Simulation summary

Crystal & System & Method & Remark & Binding energy (positive if bound) relative to 2 separate atoms of interstitial H 8.3 Å into the Si0.75Ge0.25 (Fermi level at the VBM of Si0.75Ge0.25) [eV] & Binding energy (positive if bound) relative to 2 separate atoms of interstitial H 8.3 Å into the Si0.75Ge0.25 (Fermi level at mid-gap of Si0.75Ge0.25) [eV] \\
\hline
Si-site vacancy with 2 H atoms added, near the interface of SiO₂ on (001) Si₀.₇₅Ge₀.₂₅ strained to Si & distance from interface 1 into the Si₀.₇₅Ge₀.₂₅: 3.5 Å & DFT (r2SCAN) & one site in one model; a nearby site is lower; a lower state of another sort isn't counted; includes a wider rearrangement of the stack; not checked against measurements & 4.03 & 4.40 \\